DFT results

[HSE06 on r2SCAN geometries] initially bare amorphous HfO2, then modified (added HF: 15.1 per nm²), recoil ejection of HfF3 from the surface, kick along the outward normal to the group HfF3 as a whole, which has 3 Hf-F bonds to the surface and whose Hf lies 1.54 Å below the highest atom, 1.19 nm² cell at 0 K (remark: not checked against measurements; a learned potential made the glass): neutral HfF₃ removal energy at frozen geometry = 11.22 eV